{"compound": "tetragonal Sc2Ga2SbN5", "space_group": "I-4m2, no. 119", "method": "r²SCAN", "remark": "doubtful", "directionally averaged hole effective mass (harmonic mean) [m₀]": 1.513}
{"compound": "tin sulfide (SnS)", "system": "freestanding sheet, on the lattice of SnSe", "method": "GGA-PBE", "remark": "doubtful: a control may not isolate what it is meant to, or may not be quite as described", "directionally averaged hole effective mass (harmonic mean) [m₀]": 1.404}
{"compound": "Ga3AlB2N6", "space_group": "Cm", "system": "at 2.5 GPa", "method": "r²SCAN", "remark": "doubtful", "directionally averaged hole effective mass (harmonic mean) [m₀]": 0.724}
{"compound": "cubic thallium vanadium selenide (Tl3VSe4)", "space_group": "I-43m, no. 217", "method": "GGA-PBEsol", "directionally averaged hole effective mass (harmonic mean) [m₀]": 0.783}
{"compound": "rhombohedral InSbSe2Te", "space_group": "R3m, no. 160", "method": "GLLB-SC", "directionally averaged hole effective mass (harmonic mean) [m₀]": 0.515}
{"compound": "rhombohedral indium gallium aluminum oxide (In2GaAlO6)", "space_group": "R3, no. 146", "system": "+1% uniaxial strain along [0001]", "method": "optB88-vdW", "directionally averaged hole effective mass (harmonic mean) [m₀]": 1.681}
{"compound": "beta-NaS", "system": "+1% biaxial strain in the (0001) plane", "method": "GLLB-SC", "remark": "doubtful", "directionally averaged hole effective mass (harmonic mean) [m₀]": 1.292}
{"compound": "rhombohedral scandium indium nitride (Sc3In2N5)", "space_group": "R-3m, no. 166", "method": "vdW-DF-cx", "directionally averaged hole effective mass (harmonic mean) [m₀]": 0.410}
{"compound": "monoclinic lanthanum lead tantalum oxide (LaPb2TaO6)", "space_group": "C2/m, no. 12", "system": "-1.2% biaxial strain in the (001) plane", "method": "GGA-PBE", "directionally averaged hole effective mass (harmonic mean) [m₀]": 0.905}
{"compound": "monoclinic gallium aluminum oxide (GaAlO3)", "space_group": "Cm, no. 8", "system": "-4.5% biaxial strain in the (001) plane", "method": "GGA-PBEsol", "remark": "doubtful", "directionally averaged hole effective mass (harmonic mean) [m₀]": 2.463}
{"compound": "BaSrZr2O6", "space_group": "Amm2", "method": "r²SCAN", "remark": "doubtful", "directionally averaged hole effective mass (harmonic mean) [m₀]": 1.303}
{"compound": "monoclinic magnesium zinc oxide (MgZnO2)", "space_group": "Pm, no. 6", "system": "+1% biaxial strain in the (010) plane", "method": "vdW-DF-cx", "directionally averaged hole effective mass (harmonic mean) [m₀]": 0.893}
{"compound": "monoclinic lutetium aluminum sulfide (LuAlS3)", "space_group": "C2/m, no. 12", "method": "RPBE", "directionally averaged hole effective mass (harmonic mean) [m₀]": 0.565}
{"compound": "monoclinic HfSi5N8", "space_group": "Pm, no. 6", "system": "+3.6% biaxial strain in the (001) plane", "method": "GGA-PBEsol", "directionally averaged hole effective mass (harmonic mean) [m₀]": 1.093, "E_strain [meV per atom]": 31.02, "⟨σ∥⟩ (tension positive) [GPa]": 11.83}
{"compound": "cubic RbSrLaTeO6", "space_group": "F-43m, no. 216", "method": "GGA-PBE", "remark": "doubtful", "directionally averaged hole effective mass (harmonic mean) [m₀]": 1.984}
{"compound": "GeTe", "space_group": "P63/mmc", "system": "on the lattice of SnTe", "method": "GLLB-SC", "remark": "doubtful", "directionally averaged hole effective mass (harmonic mean) [m₀]": 0.212, "lab value": "GeTe (R3m): hole mass = 0.3 m_e (2e+20 carriers per cm³, density-of-states)"}
{"compound": "monoclinic niobium vanadium oxide (NbVO5)", "space_group": "Cm, no. 8", "system": "+3% biaxial strain in the (001) plane", "method": "GGA-PBEsol", "directionally averaged hole effective mass (harmonic mean) [m₀]": 2.299, "E_strain [meV per atom]": 22.18, "⟨σ∥⟩ (tension positive) [GPa]": 7.790}
{"compound": "tetragonal strontium calcium titanium oxide (SrCaTi2O6)", "space_group": "I-42m, no. 121", "method": "r2SCAN+D3(BJ)", "remark": "doubtful", "directionally averaged hole effective mass (harmonic mean) [m₀]": 1.833}
{"compound": "orthorhombic Sr2OBr2", "space_group": "Cmmm, no. 65", "method": "GGA-PBE", "remark": "doubtful", "directionally averaged hole effective mass (harmonic mean) [m₀]": 1.496}
{"compound": "TiGe3O8", "space_group": "C2/m", "system": "+2% biaxial strain in the (010) plane", "method": "r2SCAN+rVV10", "directionally averaged hole effective mass (harmonic mean) [m₀]": 1.544}
{"compound": "monoclinic hafnium molybdenum oxide (HfMoO5)", "space_group": "C2, no. 5", "method": "r²SCAN", "remark": "doubtful", "directionally averaged hole effective mass (harmonic mean) [m₀]": 2.785}
{"compound": "Sc2InGaO6", "space_group": "R3", "system": "-2.4% uniaxial strain along [11-20]", "method": "GGA-PBEsol", "remark": "doubtful", "directionally averaged hole effective mass (harmonic mean) [m₀]": 1.348}
{"compound": "TiZrO4", "space_group": "R-3m", "system": "at 5 GPa", "method": "r²SCAN", "directionally averaged hole effective mass (harmonic mean) [m₀]": 0.728}
{"compound": "monoclinic YLuSi2O7", "space_group": "C2, no. 5", "system": "+1.6% uniaxial strain along [001]", "method": "GGA-PBE", "remark": "doubtful", "directionally averaged hole effective mass (harmonic mean) [m₀]": 2.748}
{"compound": "cubic perovskite RbZnF3", "space_group": "Pm-3m, no. 221", "method": "GGA-PBE", "remark": "doubtful", "directionally averaged hole effective mass (harmonic mean) [m₀]": 1.185}
{"compound": "hexagonal hafnium carbide (HfC)", "space_group": "P6_3mc, no. 186", "method": "GGA-PBEsol", "remark": "doubtful", "directionally averaged hole effective mass (harmonic mean) [m₀]": 0.937}
{"compound": "tetragonal Na2Ba2H3F3", "space_group": "P-4m2, no. 115", "system": "at 12 GPa", "method": "PBEsol+D3(BJ)", "directionally averaged hole effective mass (harmonic mean) [m₀]": 1.267}
{"compound": "tetragonal strontium hafnium titanium oxide (Sr2HfTiO6)", "space_group": "I4/m, no. 87", "system": "-1% biaxial strain in the (001) plane", "method": "GGA-PBEsol", "remark": "doubtful", "directionally averaged hole effective mass (harmonic mean) [m₀]": 1.857}
{"compound": "orthorhombic Sb2Se3", "space_group": "Pnma, no. 62", "system": "-4.5% uniaxial strain along [001]", "method": "PBE+D3(BJ)", "directionally averaged hole effective mass (harmonic mean) [m₀]": 0.335, "E_strain [meV per atom]": 8.452, "stress along the uniaxial loading direction (positive for tension) [GPa]": -2.236}
{"compound": "TiSiO4", "space_group": "Pmma", "method": "GGA-PBE", "remark": "doubtful", "directionally averaged hole effective mass (harmonic mean) [m₀]": 1.340}
{"compound": "rhombohedral lithium tantalum niobium oxide (Li2TaNbO6)", "space_group": "R3, no. 146", "system": "+1.6% biaxial strain in the (0001) plane", "method": "LDA", "remark": "doubtful", "directionally averaged hole effective mass (harmonic mean) [m₀]": 2.622}
{"compound": "rhombohedral Al4C3", "method": "r²SCAN", "directionally averaged hole effective mass (harmonic mean) [m₀]": 0.751}